Crystal; System; Method; Remark; Lowest harmonic frequency in the band [cm-1]; Maximum harmonic wavenumber among the band's modes [cm-1]; Harmonic vibrational wavenumber for light polarised along the surface normal [cm-1]; Harmonic frequency for in-plane polarization [cm-1]
SiO2(101) (α-cristobalite, 4.9 single silanols/nm²); band of the antisymmetric deformation of CH3 bonded to Si (6 modes per cell) at the reacting site before the step O-SiMe3* + AlMe3 → O-AlMe2* + SiMe4 (earlier: SiMe3(NMe2) binds at O-H and loses NMe2 as HNMe2), supercell cross-section 1.6 nm²; r2SCAN+rVV10; such values missed their lab check in r2SCAN+rVV10; 1434; 1465; 1460; 1448